At the HSE06 ΔSCF on r²SCAN+rVV10 geometries level, a C atom (in CH5InN; bonded to 3 H and In) of the adsorbed product of the step N-InMe2* + NH3 → N-InMe(NH2)* + CH4 (earlier: InMe3 binds at N-H and loses Me as CH4) on β-Si3N4(0001) surface with 6.0 NH2 and 6.0 NH groups per nm² (surface concentration Γ = 0.67 nm⁻²) (remark: not checked against measurements; the product may have lower forms) shows an EB(C 1s) − EB(C 1s, C bonded to 3 H and In in gas-phase InMe3) of -1.62 eV.

According to HSE06 ΔSCF, a C atom (bonded to 4 Si at 1.83 to 1.91 Å; 1.9 Å from the defect's centre; 2.3 Å into the 4H-SiC from the interface) at a Si dangling bond (backed by three C) (charge -1; 0.6 Å into the 4H-SiC from the interface) in a stack of SiO2 on 4H-SiC(11-20) (remark: atoms' shifts narrowly missed their lab check; one small model of the interface) has a C 1s core-level shift relative to the mean binding energy inside defect-free 4H-SiC of -1.22 eV.

According to r²SCAN ΔSCF on r²SCAN+rVV10 geometries, a C atom (bonded to H and 2 N) of intact adsorbed imidazole on amorphous Al2O3 with 7.2 OH groups/nm² (surface concentration Γ = 0.90 nm⁻²) (remark: not checked against measurements; one small patch, and a learned potential made the glass; the surface is metastable, as it has a lower form) has a core-level C 1s binding-energy shift (relative to C bonded to H and 2 N in gaseous imidazole) of 0.57 eV, an initial-state part of the C 1s shift (relative to C bonded to H and 2 N in gaseous imidazole) of 1.62 eV and a final-state (screening) part of the C 1s shift (relative to C bonded to H and 2 N in gaseous imidazole) of -1.05 eV.

At the HSE06 ΔSCF on r²SCAN+rVV10 geometries level, a C atom (in C2H7OSi; bonded to 3 H and Si; one of 2 alike) of the adsorbed product of the step O-SiMe2(NMe2)* + H2O → O-SiMe2(OH)* + HNMe2 (earlier: SiMe2(NMe2)2 binds at O-H and loses NMe2 as HNMe2) on hydroxylated (-111) surface of monoclinic HfO2 with 2.3 terminal and 2.3 bridging OH groups per nm² (surface concentration Γ = 0.76 nm⁻²) (remark: not checked against measurements; the product may have lower forms) shows a carbon 1s core-level shift (CLS) vs. the C atom with 3 H and one Si as nearest neighbours in the free SiMe2(NMe2)2 molecule of -0.25 eV.

According to HSE06 ΔSCF on r²SCAN+rVV10 geometries, a C atom (bonded to 3 C and La; one of 3 alike) of intact adsorbed La(iPrCp)3 on OH-terminated α-cristobalite SiO2(101) bearing 4.9 single Si–OH groups per square nanometer (surface concentration Γ = 0.61 nm⁻²) (remark: not checked against measurements; less sure, as electrons probably drifted into a level that the hole pulls down) has a core-level C 1s binding-energy shift (relative to C bonded to 3 C and La in gaseous La(iPrCp)3) of -0.37 eV.

At the HSE06 ΔSCF on r²SCAN+rVV10 geometries level, a C atom (in C6H10; bonded to 2 C, and to Cl of the surface) of reacted 3-hexyne (turned into C6H10Cl (with Cl from the slab, on Si)) on Si(100)-(2×1), with one Cl on each dimer atom (coverage 0.85 per nm²) (remark: not checked against measurements; other products may be lower) shows a core-level C 1s binding-energy shift (relative to C bonded to 2 C in gaseous hexyne) of 1.01 eV.

At the PBEsol ΔSCF on r²SCAN+rVV10 geometries level, a C atom (bonded to 2 H and 2 C) of intact adsorbed EtCOOH on clean C54-TiSi2(001) slab (surface concentration Γ = 0.64 nm⁻²) (remark: not checked against measurements; the thin slab distorts; the surface is metastable, as it has a lower form; a bond of the surface opens) shows a core-level C 1s binding-energy shift (relative to C bonded to 2 H and 2 C in gaseous EtCOOH, after adding the adsorbate-free surface's work function) of -1.92 eV.

According to PBEsol ΔSCF on r²SCAN+rVV10 geometries, a C atom (in C2H5N; bonded to 3 H and N) of the adsorbed product of the step NMe2* → MeN=CH2* + H* (earlier: NMe2 is adsorbed alone) on bare Mo(110) (coverage 0.89 per nm²) (remark: not checked against measurements; the product may have lower forms) has a core-level C 1s binding-energy shift (relative to C bonded to 3 H and N in gaseous HNMe2, after adding the adsorbate-free surface's work function) of -1.30 eV.

According to r²SCAN ΔSCF on r²SCAN+rVV10 geometries, a C atom (bonded to 3 H and Si; one of 2 alike) of intact adsorbed SiMe2(NMe2)2 on bare Ru(0001) (coverage 0.99 per nm²) (remark: not checked against measurements; the hole is probably overscreened in this small cell) has a ΔBE(C 1s) vs. C bonded to 3 H and Si in Me2Si(NMe2)2(g) after adding Φ of the adsorbate-free surface of -0.02 eV and a final-state (screening) part of the C 1s shift (relative to C bonded to 3 H and Si in gaseous SiMe2(NMe2)2, after adding the adsorbate-free surface's work function) of -2.30 eV.

At the r²SCAN ΔSCF on r²SCAN+rVV10 geometries level, a C atom (bonded to 2 H and 2 C) of intact adsorbed Si(nPr)(OMe)3 on bare Cu(111) surface (surface concentration Γ = 0.67 nm⁻²) (remark: not checked against measurements) shows a core-level C 1s binding-energy shift (relative to C bonded to 2 H and 2 C in gaseous Si(nPr)(OMe)3, after adding the adsorbate-free surface's work function) of -0.77 eV, an initial-state part of the C 1s shift (relative to C bonded to 2 H and 2 C in gaseous Si(nPr)(OMe)3, after adding the adsorbate-free surface's work function) of 1.07 eV and a final-state (screening) part of the C 1s shift (relative to C bonded to 2 H and 2 C in gaseous Si(nPr)(OMe)3, after adding the adsorbate-free surface's work function) of -1.84 eV.

According to r²SCAN ΔSCF on r²SCAN+rVV10 geometries, a C atom (bonded to 3 H and O) of intact adsorbed MeOH on hydroxylated (-111) surface of monoclinic ZrO2 with 4.5 bridging OH groups per nm² (surface concentration Γ = 0.75 nm⁻²) (remark: not checked against measurements; a bond of the surface opens) has a C 1s XPS chemical shift from C bound to 3 H and one O in gaseous methanol of -1.24 eV, an initial-state part of the C 1s shift (relative to C bonded to 3 H and O in gaseous MeOH) of 0.38 eV and a final-state (screening) part of the C 1s shift (relative to C bonded to 3 H and O in gaseous MeOH) of -1.62 eV.

According to PBEsol ΔSCF on r²SCAN+rVV10 geometries, a C atom (bonded to 3 H and N; one of 8 alike) of intact adsorbed Sn(NMe2)4 on bare Ir(111) (coverage 0.98 per nm²) (remark: not checked against measurements; partly dissociated, with a bond stretched by over 18%; at best metastable, as a reacted form is lower; a charge-transfer final state, so the main line may lie higher) has a work-function-corrected C 1s binding energy shift (adsorbate-free surface Φ added) from C bonded to 3 H and N in tetrakis(dimethylamido)tin(IV) vapour of -0.25 eV.

At the r²SCAN ΔSCF on r²SCAN+rVV10 geometries level, a C atom (bonded to F and 2 C, and to Zn of the surface) of intact adsorbed hexafluorobutadiene on InGaZnO4 (amorphous, bare surface) (surface concentration Γ = 0.86 nm⁻²) (remark: not checked against measurements; one small patch, and a learned potential made the glass; a bond of the surface opens) shows a core-level C 1s binding-energy shift (relative to C bonded to 2 C and F in gaseous C4F6) of -2.14 eV, an initial-state part of the C 1s shift (relative to C bonded to 2 C and F in gaseous C4F6) of -0.25 eV and a final-state (screening) part of the C 1s shift (relative to C bonded to 2 C and F in gaseous C4F6) of -1.89 eV.

At the r²SCAN ΔSCF level, C-site B neighboring Si-site As in 4H-silicon carbide (4H polytype, charge 0, on the C site with 4 Si at 1.89 Å and the Si site with 4 C at 1.89 to 1.90 Å, atom: C with 3 Si at 1.88 to 1.90 Å and 1 As at 1.94 Å, 1.9 Å from the defect) (remark: such values missed their lab check) shows a C 1s XPS chemical shift vs. the equivalent site in the defect-free crystal of 0.51 eV, a C 1s core-level shift with respect to the site-averaged pristine bulk value of 0.54 eV, an initial-state term of ΔEB(C 1s) (defective minus perfect crystal, same site) of 0.66 eV and a core-hole screening component of the carbon 1s XPS chemical shift vs. the same crystallographic site in the defect-free crystal of -0.15 eV.

At the r²SCAN ΔSCF on r²SCAN+rVV10 geometries level, a C atom (in C4H12N, which has no bond to the surface; bonded to 2 H and 2 C; one of 2 alike) of reacted BuNH2 (turned into C4H12N (with H from the slab, with no bond to the surface)) on TiN(111), with a full layer of O in the places of the next N, and H on one O in three (coverage 1.08 per nm²) (remark: not checked against measurements; an idealized termination; other products may be lower; the hole is probably overscreened in this small cell; a charge-transfer final state, so the main line may lie higher) shows a core-level C 1s binding-energy shift (relative to C bonded to 2 H and 2 C in gaseous BuNH2, 1.52 and 1.52 Å from its heavy neighbours, after adding the adsorbate-free surface's work function) of -0.46 eV and a final-state (screening) part of the C 1s shift (relative to C bonded to 2 H and 2 C in gaseous BuNH2, 1.52 and 1.52 Å from its heavy neighbours, after adding the adsorbate-free surface's work function) of -1.39 eV.